With DFT-r2SCAN, we obtain for rhombohedral Mn$_2$Rh$_4$Se$_3$S$_5$ (R3m) a largest atomic magnetic moment of 4.14 μ_B, a magnetisation μ$_{0M}$ of 0.00 T and a min(E$_{non}$-FM) − E$_{FM}$ of -67 meV per magnetic atom.
Calculations on monoclinic RbNi$_3$O$_6$ (C2/m) with DFT-r2SCAN (remark: the magnetic order is undecided) yield a largest atomic magnetic moment of 0.80 μ_B, a magnetisation μ$_{0M}$ of 0.00 T and a min(E$_{non}$-FM) − E$_{FM}$ of -1 meV per magnetic atom.
With DFT-r2SCAN, we obtain for CrCoSi (Pnma) a largest atomic magnetic moment of 2.72 μ_B, a magnetisation μ$_{0M}$ of 0.00 T and a min(E$_{non}$-FM) − E$_{FM}$ of -255 meV per magnetic atom.
With DFT-PBE, we obtain for tetragonal MnCu$_3$Ge (P4/nmm) a largest atomic magnetic moment of 3.29 μ_B, a magnetisation μ$_{0M}$ of 0.00 T, an absolute spin polarisation at the Fermi level of 0.0 % and a min(E$_{non}$-FM) − E$_{FM}$ of -197 meV per magnetic atom.
Calculations on hexagonal LaCo$_3$Ni$_2$ (P6/mmm) with DFT-r2SCAN (remark: the magnetic order is undecided) yield a largest atomic magnetic moment of 1.80 μ_B, a magnetisation μ$_{0M}$ of 0.69 T, an absolute spin polarisation at the Fermi level of 65 % and a min(E$_{non}$-FM) − E$_{FM}$ of 1 meV per magnetic atom.
With DFT-PBE, we obtain for K2MoCl6 (Fm-3m) a largest atomic magnetic moment of 1.34 μ_B, a magnetisation μ$_{0M}$ of 0.09 T, an absolute spin polarisation at the Fermi level of 100 % and a min(E$_{non}$-FM) − E$_{FM}$ of 32 meV per magnetic atom.
With r2SCAN+U, we obtain for monoclinic Ni$_2$Mn$_3$F$_{10}$ (C2/m) a largest atomic magnetic moment of 4.26 μ_B, a magnetisation μ$_{0M}$ of 0.71 T and a min(E$_{non}$-FM) − E$_{FM}$ of -30.5 meV per magnetic atom.
Calculations on NiAs-type MnSe with DFT-r2SCAN yield a largest atomic magnetic moment of 4.33 μ_B, a magnetisation μ$_{0M}$ of 0.00 T and a min(E$_{non}$-FM) − E$_{FM}$ of -178.7 meV per magnetic atom.